Calculated properties

r2SCAN meta-GGA run on AuInSb (F-43m), neutral Sb-on-Au antisite, 48-atom cell, from the pure elements (remark: doubtful) finished: energy of formation = 0.88 eV
PET-OMat-S (machine-learned potential) run on MgCu5 intermetallic (R32), neutral Cu vacancy (V_{Cu}) (next to 10 Cu and 2 Mg), in the magnesium-rich limit, using a cell of 24 atoms finished: energy of formation = 1.00 eV
HSE06 hybrid DFT run on Pt3Se4 (platinum selenide) (R-3m), neutral N interstitial (N_{i}), in the selenium-rich limit, using a cell of 28 atoms (remark: doubtful: it includes the strain energy of another functional's geometry) finished: energy of formation = 3.90 eV
SevenNet-0 (machine-learned potential) run on RbTi5Se8 (rubidium titanium selenide) (C2/m), neutral Se vacancy (V_{Se}) (site 1 of 4), vs. pure elements, 28 atoms/cell finished: energy of formation = 2.87 eV
PET-OMAD-S+D3(BJ) (machine-learned potential) run on BiInSb6Te12 (P1), neutral Sb vacancy (V_{Sb}) (site 1 of 6), vs. pure elements, 40 atoms/cell finished: energy of formation = 1.26 eV
DFT (PBEsol) run on BaIrRhP2 (barium iridium rhodium phosphide) (I-4m2), neutral Ba vacancy (V_{Ba}), vs. pure elements, 25 atoms/cell finished: energy of formation = 2.55 eV
r2SCAN meta-GGA run on CoAl3 intermetallic (P-1), neutral Co-on-Al antisite defect (Co_{Al}) (site 1 of 7), in the cobalt-rich limit, using a cell of 32 atoms finished: energy of formation = 0.47 eV
DFT (PBEsol) run on Ga3Al5N4P4 (Pm), neutral P vacancy (V_{P}) (site 1 of 4), vs. pure elements, 32 atoms/cell finished: energy of formation = 2.56 eV
WC run on Mg2ZrPt3 intermetallic (P4/mmm), neutral Pt vacancy (V_{Pt}) (next to 4 Mg, 4 Pt and 4 Zr), vs. pure elements, 24 atoms/cell (remark: doubtful: it includes the strain energy of another functional's geometry) finished: energy of formation = 2.57 eV
r2SCAN meta-GGA run on BaPtAs2O8 (C2/m), neutral O vacancy (V_{O}) (site 2 of 3), vs. pure elements, 36 atoms/cell finished: energy of formation = 2.10 eV
MACE-MPA-0 (machine-learned potential) run on K2YSbS4 (P2/m), neutral K vacancy (V_{K}) (site 1 of 2), vs. pure elements, 32 atoms/cell finished: energy of formation = 2.20 eV
DFT (PBEsol) run on CaO4Cl2, neutral Ca vacancy (V_{Ca}) in a sheet, vs. pure elements, 28 atoms/cell finished: energy of formation = 8.11 eV
r2SCAN meta-GGA run on BaScP (P4/nmm), neutral Sc vacancy, 24-atom cell, from the pure elements finished: energy of formation = 1.04 eV
r2SCAN meta-GGA run on ordered W1.5Mo1.5Pt (P-4m2), neutral Pt vacancy (V_{Pt}) (next to 4 Mo and 8 W), vs. pure elements, 32 atoms/cell finished: energy of formation = 4.28 eV
HSE06 hybrid DFT run on RbAgInCl6 (C2), neutral In interstitial, 27-atom cell, from the pure elements (remark: doubtful: it includes the strain energy of another functional's geometry) finished: energy of formation = -6.04 eV
MACE-MPA-0 (machine-learned potential) run on Cd4HgZnS6 (cadmium mercury zinc sulfide) (P3m1), neutral Cd vacancy (V_{Cd}) (site 4 of 4), vs. pure elements, 36 atoms/cell finished: energy of formation = 3.00 eV
r2SCAN+SOC run on Lu4Ru7Ge6 (lutetium ruthenium germanide) (Im-3m), neutral Ru-on-Lu antisite defect (Ru_{Lu}), vs. pure elements, 34 atoms/cell (remark: doubtful: it includes the strain energy of another functional's geometry) finished: energy of formation = 3.14 eV
SevenNet-0 (machine-learned potential) run on ordered TiCl1.5I1.5 (Amm2), neutral Cl-on-I antisite defect (Cl_{I}) (site 1 of 2), vs. pure elements, 32 atoms/cell (remark: doubtful: it includes the strain energy of another functional's geometry) finished: energy of formation = -1.11 eV
optB88-vdW run on Hf4TaC5 (hafnium tantalum carbide) (R-3m), neutral C vacancy (V_{C}) (site 1 of 3), vs. pure elements, 30 atoms/cell (remark: doubtful: it includes the strain energy of another functional's geometry) finished: energy of formation = 1.72 eV
PET-MAD-S 1.6 (machine-learned potential) run on Mg2Cu3Zn intermetallic (P63/mmc), neutral Zn-on-Mg antisite defect (Zn_{Mg}), vs. pure elements, 36 atoms/cell finished: energy of formation = 0.42 eV
DFT (PBEsol) run on In3Ga4AlSb8 (indium gallium aluminum antimonide) (Pm), neutral In-on-Ga antisite defect (In_{Ga}) (site 4 of 4), vs. pure elements, 32 atoms/cell finished: energy of formation = 0.13 eV
HSE06 hybrid DFT run on Tl2Sn2S3 (thallium tin sulfide) (C2/c), neutral S vacancy (V_{S}) (2-fold site), vs. pure elements, 28 atoms/cell (remark: doubtful: it includes the strain energy of another functional's geometry) finished: energy of formation = 2.01 eV
rev-vdW-DF2 run on ordered Sn0.0625Si0.4375Ge0.5 (Pmm2), neutral Si-on-Ge antisite defect (Si_{Ge}) (site 3 of 6), vs. pure elements, 32 atoms/cell (remark: doubtful: it includes the strain energy of another functional's geometry) finished: energy of formation = -0.04 eV
r2SCAN+D3(BJ)-ATM run on VBr2I (Cmcm), neutral Br vacancy (Vac_{Br}), vs. pure elements, 32 atoms/cell finished: energy of formation = 1.96 eV